Simulation summary

| crystal | space group | theory | N(E) within ~0.4 eV of E_F [states/eV per atom] |
|---|---|---|---|
| TaWMo | I4mm | r²SCAN | 0.411 |